Computed values

crystal & symmetry & system & theory & DOS within ~0.4 eV of E$_{F}$ [states/eV per atom] & E$_{strained}$ − E$_{unstrained}$ [meV atom⁻¹] & axial stress under uniaxial loading (tensile positive) [GPa] \\
\hline
ordered Hf$_{0.125}$Zr$_{0.75}$Ti$_{0.125}$N & P2/m & uniaxial strain ∥ [010]: +1.5% & r2SCAN & 0.335 & 2.964 & 5.446 \\